Calculated properties

($\bar{1}$11)-oriented monoclinic ZrO$_2$ after surface hydroxylation (4.5 × 10¹⁴ OH/cm² in bridging sites), P atom (bonded to 3 H, and to Zr of the surface) of intact adsorbed PH3, surface coverage 0.75 nm⁻² | PBEsol ΔSCF on r²SCAN+rVV10 geometries (remark: not checked against measurements) | P 2p3/2 binding energy shift relative to P bonded to 3 H in gas-phase PH$_3$ -0.94 eV